First-principles data

formula  symmetry  system  theory  result
LuSc3O6  R-3  -  MACE-MPA-0 (machine-learned potential)  VRH shear modulus G 76.75 GPa; Young's modulus (Voigt–Reuss–Hill average) 194.1 GPa; single-crystal elastic constant C11 305.5 GPa; single-crystal elastic constant C12 114.4 GPa; single-crystal elastic constant C13 62.06 GPa; single-crystal elastic constant C33 194.2 GPa
Cr3W3C2N4  P3m1  keeping the Nb3Cr3C2N4 lattice  HSE06  calculated band gap Eg 0.00 eV
VNaCs2I6  P-3m1  -  PET-OMat-S (machine-learned potential)  atomic volume 46.6 Å³ per atom
LaZnHfAs3  P21/m  -1.2% uniaxial strain along [001]  r2SCAN  lattice constant a 8.102 Å; b-axis lattice constant 3.972 Å; c 8.822 Å; volumetric mass density 7.356 g/cm³; average distance from each atom to its closest neighbor 2.634 Å; shortest La–X distance (X in the first shell) 3.023 Å